Simulation summary

β-Ga₂O₃ (C2/m), Cl_O–Mg_Ga, charge +1, spin 1/2, on the O site with 3 Ga at a mean 1.91 Å and the Ga site with 6 O at a mean 2.00 Å, about C1 symmetry, nucleus: Cl with 2 Ga at 2.24 to 2.40 Å and 1 Mg at 2.40 Å, part of the defect, 3.14 Å from the atom with the most spin by PBEsol on HSE06 geometries -> ³⁵Cl nuclear quadrupole coupling constant e²qQ/h -19.3 MHz, spin density integrated over the atom's Voronoi cell 0.004 electrons
4H-SiC, pair made of Cl on the C site and vanadium on the Si site, 4H polytype, charge 0, spin 1, on the quasi-cubic site of C and the quasi-cubic site of Si, about Cs symmetry, nucleus: Cl with 2 Si at 2.23 to 2.24 Å and 1 V at 2.35 Å, part of the defect, 2.35 Å from the atom with the most spin by PBEsol on HSE06 geometries -> ³⁵Cl nuclear quadrupole coupling constant e²qQ/h 19.2 MHz, spin density integrated over the atom's Voronoi cell 0.050 electrons